First-principles data

formula & space group & case & measured & theory & remark & result \\
\hline
TlTbSe$_{2}$ & R-3m & - & - & HSE06 & - & intrinsic Seebeck coefficient along the a axis at 900 K -12 μV K⁻¹ \\
Sr2GeSe4 & Ama2 & - & - & r²SCAN+rVV10 & - & rms displacement of Se along the a axis at 298 K 0.117 Å; Se rms displacement from equilibrium along b, ⟨u_b²⟩^(1/2), at 298 K 0.121 Å; u$_{rms}$ of Se along c at 298 K 0.115 Å \\
Zn$_{2}$Sn$_{2}$Sb$_{3}$P & C2 & - & - & r²SCAN+rVV10 & - & root-mean-square displacement of Zn along one axis at 298 K 0.119 Å; root-mean-square displacement of Sn along one axis at 298 K 0.104 Å; root-mean-square displacement of Sb along one axis at 298 K 0.104 Å; root-mean-square displacement of P along one axis at 298 K 0.101 Å \\
Ba$_{3}$Ga$_{2}$N$_{4}$ & Pnna & positive charge carriers (holes) & - & r²SCAN+SOC & - & highest power factor normalised by the relaxation time at 600 K 14 ×10¹⁰ W/(m K² s); highest power factor normalised by the relaxation time at 900 K 16 ×10¹⁰ W/(m K² s) \\
CuGa2AsS2 & I-4m2 & As vacancy & - & HSE06 & - & transition level (+/−) above E$_{v}$ 0.37 eV; transition level (+/−) below E$_{c}$ 0.79 eV \\
CrFe$_{2}$Ir & I-4m2 & - & - & r²SCAN+SOC & - & Ir orbital moment for magnetization along the c axis 0.069 μ_B; m$_{orb}$(Cr) for M ∥ a 0.019 μ_B; m$_{orb}$(Ir) for M ∥ a 0.083 μ_B \\
CaAg$_{2}$F$_{6}$ & P-1 & - & - & r²SCAN+rVV10 & - & energy above the hull (EAH) 52 meV/atom \\
CuAu$_{2}$Zn$_{6}$ & Immm & - & - & r2SCAN & - & absolute value of the nuclear quadrupole coupling constant of gold 224 MHz; maximum gold nuclear quadrupole resonance (NQR) frequency 116 MHz \\
Pb(111) on top of CaF$_{2}$(111) (fluorite type) & - & - & - & r²SCAN+rVV10 & - & equilibrium interfacial distance d$_{0}$ 3.03 Å \\
Sr$_{5}$PdAu$_{2}$ & I4/mcm & Mössbauer signal from 197Au nuclei & - & r2SCAN & - & QS(Au) -1.40 mm/s; zz component of the Au electric-field-gradient tensor in its principal axis system -13.0 ×10²¹ V/m²; quadrupole asymmetry parameter for gold 0.34 \\
Ba on GaP(001) & - & - & - & r2SCAN & - & interface energy -1.33 J m-2 \\
Co$_{4}$Ni$_{3}$ & Immm & - & - & r²SCAN+SOC & - & magnetic anisotropy constant K 0.070 MJ/m³; magnetocrystalline anisotropy energy 0.0047 meV per magnetic atom; magnetocrystalline anisotropy field μ₀H_A 0.12 T; magnetic hardness parameter κ 0.20; theoretical maximum energy product 129 kJ/m³ \\
CuPdS$_{4}$ & P-1 & - & - & r²SCAN+rVV10 & - & copper 3d density of states at the Fermi energy per eV per copper atom 0.43; palladium 4d density of states at the Fermi energy per eV per palladium atom 0.18; sulfur 3p density of states at the Fermi energy per eV per sulfur atom 0.32 \\
Ga$_{7}$AlAs$_{8}$ & F-43m & Mn-for-Ga substitution, Wyckoff position 4a (0, 0, 0) & - & r²SCAN with HSE06 band edges & further charges may be stable & acceptor level (0/−) above E$_{v}$ 0.29 eV; acceptor level (0/−) below E$_{c}$ 1.17 eV \\
Ba2CaIrO6 & Fm-3m & - & - & r²SCAN+SOC & - & Ir orbital moment for magnetization along the c axis -0.022 μ_B; O orbital moment for magnetization along the c axis 0.011 μ_B; m$_{orb}$(Ir) for M ∥ a -0.019 μ_B; m$_{orb}$(O) for M ∥ a 0.010 μ_B \\
GeI2 & R-3m & - & - & r²SCAN+rVV10 and r²SCAN & - & hole polaron effective mass 2.9 m0 \\
Mg$_{3}$Si$_{9}$B$_{36}$C & R3m & at T = 600 K & - & r2SCAN & - & median phonon group velocity (heat-carrying modes) 2.0 km/s \\
Cs$_{4}$AuSe & I4$_{1}$/amd & - & - & r2SCAN & - & absolute value of the nuclear quadrupole coupling constant of gold 90.4 MHz; maximum gold nuclear quadrupole resonance (NQR) frequency 45.2 MHz \\
NiAs2O & C2/m & - & - & r2SCAN & - & intraband plasma frequency 1.88 eV; v$_{F}$,rms 3.14 ×10⁵ m/s; resistivity–mean free path product (ρλ) 48.6 ×10⁻¹⁶ Ω m²; ħω_p,min 1.38 eV; plasma frequency along the direction where it is highest 2.09 eV; electrical resistivity times electron mean free path (ρ·λ) for transport along the best axis 37.6 ×10⁻¹⁶ Ω m² \\
FeRh2Ir9 & P4/mmm & - & - & r²SCAN+SOC & - & magnetic anisotropy constant K 0.56 MJ/m³; magnetocrystalline anisotropy energy 0.59 meV per magnetic atom \\
Mn$_{3}$FeO$_{8}$ & P6$_{3}$mc & - & - & r²SCAN+U & - & root-mean-square displacement of Mn along one axis at 298 K 0.057 Å; root-mean-square displacement of Fe along one axis at 298 K 0.061 Å; root-mean-square displacement of O along one axis at 298 K 0.069 Å \\
V2C & Pbcn & - & V2C (phase not stated): formation enthalpy = -147.4 kJ/mol & r²SCAN0 & - & formation energy per atom -0.6 eV atom⁻¹ \\
SiGe(110) (F-43m)/MgGeP$_{2}$(110) (I-42d) interface & - & - & - & r²SCAN+rVV10 with HSE06 band edges & not checked against measurements & CBO (SiGe relative to MgGeP$_{2}$) 0.11 eV \\
Mg$_{2}$Ir$_{2}$B & Immm & Mössbauer signal from 193Ir nuclei & - & r2SCAN & - & QS(Ir) -5.07 mm/s; zz component of the Ir electric-field-gradient tensor in its principal axis system -31.2 ×10²¹ V/m²; quadrupole asymmetry parameter for iridium 0.58 \\
CaCo$_{4}$B$_{4}$ & P4$_{2}$/n & - & - & r²SCAN+SOC & - & Co orbital moment for magnetization along the c axis 0.013 μ_B; m$_{orb}$(Co) for M ∥ a 0.011 μ_B \\
Ag$_{2}$ZnSiS$_{4}$(010) (Pc)/Bi$_{2}$O$_{2}$Te(101) (I4/mmm) interface & - & - & - & r²SCAN+rVV10 with HSE06 band edges & - & CBO (Ag$_{2}$ZnSiS$_{4}$ relative to Bi$_{2}$O$_{2}$Te) 1.94 eV \\
K$_{2}$Tl$_{2}$IrO$_{6}$ & C2/m & - & - & r2SCAN & - & spin stiffness D 313 meV Å²; exchange stiffness 0.70 pJ/m \\
SrZrNbIr$_{2}$ & I-4m2 & Mössbauer signal from 193Ir nuclei & - & r2SCAN & - & QS(Ir) -3.90 mm/s; zz component of the Ir electric-field-gradient tensor in its principal axis system -24.8 ×10²¹ V/m²; quadrupole asymmetry parameter for iridium 0.34 \\
Ti2VIn & P4/mmm & - & - & r2SCAN & - & modulus of rigidity 58.3 GPa; Young's modulus E 149 GPa; Poisson's ratio 0.28; universal anisotropy index A^U 1.1 \\
BaIr4Si4 & I4/m & - & - & r2SCAN & - & zz component of the Ir electric-field-gradient tensor in its principal axis system 13.7 ×10²¹ V/m²; quadrupole asymmetry parameter for iridium 0.45 \\
tetragonal chalcocite (Cu$_{2}$S) & - & Cr-for-Cu substitution & - & DD-RSH-CAM & - & donor level (+/0) above E$_{v}$ 1.00 eV; donor level (+/0) below E$_{c}$ 0.77 eV \\
Sc2FeAl & P4/mmm & - & - & r2SCAN & - & K$_{0}$ 76 GPa \\